Computed values

- hydroxylated α-cristobalite SiO₂(101) (single silanols, 4.9 OH/nm²), reaction O-AlMe2* + H2O2 → O-AlMe(OMe)* + H2O (oxidant's insertion; following O-H* + AlMe3 → O-AlMe2* + CH4; the grafted Al is bonded to one O and one OH of the surface), 1.63 nm² surface cell: r2SCAN+rVV10 ΔE_ZPE for the forward barrier from the adsorbed state -0.10 eV, zero-point energy correction to the transition-state energy relative to the separated reactants -0.04 eV, ZPE correction to E_ads (before reaction) 0.05 eV, ZPE correction to the reaction energy from separated reactants to separated products 0.02 eV
- monoclinic HfO2 (P21/c), Zr on Hf's site next to interstitial Cu, charge +2, spin 1/2, about C1 symmetry, nucleus: Zr with 7 O at 2.04 to 2.26 Å, part of the defect, 3.8 Å from the atom with the most spin: DD-PBE0 on HSE06 geometries Voronoi atomic spin population ρ 0.003 electrons